Task: estimate the HSE result for fluorine substituting for oxygen in quartz-type germanium(IV) oxide.
Answer: (1+/1−) transition level above the valence band 4.16 eV and (1+/1−) transition level below the conduction band 1.43 eV

Q: What does r²SCAN with HSE06 band edges give for titanium substituting for niobium in Sr2GaNbO6 (I4/m)?
A: The FWHM at 300 K of the luminescence from electron capture by a centre of charge 0 is 0.62 eV.

Q: What does HSE give for the (011) surface of Cs2Na3TlO4 (P2_1/c) (O-terminated, with Na beneath, from the bulk band edges)?
A: The VBM depth below vacuum is 4.0 eV.

Task: estimate the HSE result for Mn on Hf's site in Hf3ZrO8 (P-1) (site 2i at 0.22 0.21 0.98).
Answer: (1+/0) donor level above the valence band 0.48 eV, (1+/0) donor level below the conduction band 5.03 eV, (0/1−) acceptor level above the valence band 1.74 eV, (0/1−) acceptor level below the conduction band 3.77 eV, (1−/2−) double acceptor level above the valence band 2.66 eV and (1−/2−) double acceptor level below the conduction band 2.85 eV